DFT-r2SCAN gives BaCu3NbO5 (space group P-1) a cell volume per atom of 14.2 A^3/atom.
DFT-HSE06 gives B2 Cl1 O4 Pr1 (space group P2_1) (remark: 4f levels left out) a computed Eg of 6.10 eV.